HSE06 predicts that the Si_{Sb} defect (site 1 of 4) in Al7P2AsSb4 (space group R3m, rhombohedral) (1 of 16 replaced) has a theoretical highest occupied to lowest unoccupied eigenvalue gap of 0.000 eV.
HSE06 predicts that the Co_{Al} defect (next to 3 C) in Al6C3N2 (space group R-3m, rhombohedral) (1 of 18 replaced) has a theoretical highest occupied to lowest unoccupied eigenvalue gap of 0.000 eV and a highest spin magnetic moment among all atomic sites of 1.675 μB.
HSE06 gives Ag4InBi (space group F-43m, cubic) a theoretical highest occupied to lowest unoccupied eigenvalue gap of 0.000 eV.
HSE06 gives Ge substituting for Al in KNaAl2Si2 (space group P4mm) (1 in 16) (remark: doubtful: the step to a band edge, which was taken from another method's bands, may not hold here) a theoretical highest occupied to lowest unoccupied eigenvalue gap of 0.000 eV.
HSE06 predicts that the V_{O}^{0} defect (site 4 of 4) in NaNpCO5 (space group Pmn21, orthorhombic) (32-atom host supercell) has a theoretical highest occupied to lowest unoccupied eigenvalue gap of 3.680 eV, a total spin moment per cell of 8 μB and a highest spin magnetic moment among all atomic sites of 2.143 μB.
LDA gives a neutral Si vacancy (site 2 of 7) in GeSi5 (space group C222) (48-atom cell) a theoretical highest occupied to lowest unoccupied eigenvalue gap of 0.000 eV.
DSH gives the V_{In}^{0} defect (site 1 of 2) in NaIn2BiI6 (space group R3, rhombohedral) (30-atom host supercell) a theoretical highest occupied to lowest unoccupied eigenvalue gap of 1.495 eV, a total spin moment per cell of 1 μB and a highest spin magnetic moment among all atomic sites of 0.360 μB.
HSE06 predicts that the Rh_{Ru} defect in 6H-perovskite Ba3LaRu2O9 (1 of 4 replaced) (remark: doubtful) has a theoretical highest occupied to lowest unoccupied eigenvalue gap of 0.631 eV.